Simulation summary

HSE06 hybrid DFT run on beta-Si3N4, defect pair of a boron-on-silicon substitution and a carbon-on-nitrogen substitution, charge -1, spin 1/2, on the N site with 3 Si at a mean 1.73 Å, about Cs symmetry, nucleus: N with 3 Si at 1.73 to 1.74 Å, 2.86 Å from the atom with the most spin, mean of 2 alike finished: ¹⁴N principal hyperfine coupling constant (smallest in magnitude) = 3.36 MHz, intermediate-magnitude principal value of the ¹⁴N hyperfine tensor = 3.36 MHz, principal ¹⁴N hyperfine coupling constant of largest magnitude = 11.9 MHz, core polarisation term of the ¹⁴N isotropic HFCC = -2.63 MHz